Calculated properties

- 4H-SiC [P6$_{3}$mc, No. 186], Mn substituting for Si, 4H polytype, charge +1, spin 1, on the hexagonal site of Si, about C3v symmetry, nucleus: C with 4 Si at 1.88 to 1.90 Å, 4.73 Å from the atom with the most spin, mean of 3 alike: DFT-HSE06 (remark: may be spin-contaminated) A$_{iso}$(¹³C) -0.77 MHz, dipolar part of the ¹³C hyperfine interaction, (A∥ − A$_{iso}$)/2 -0.40 MHz, net unpaired spin inside the atomic Voronoi polyhedron -0.011 electrons, l = 1 component of the spin population in the atom's PAW sphere -0.007 electrons